An ordered monolayer of the phosphonic acid C4H11O3P (R-PO(OH)2 → RPO3* + H2, R = butyl) on Co(0001) (clean surface) (4.76 molecules per nm², 1 per cell) was studied in r²SCAN+rVV10 on rev-vdW-DF2 geometries (remark: not checked against measurements; uncertain by about 0.2 μB), where its change in the ferromagnetic slab's spin moment on coating equals 0.8 μB per molecule.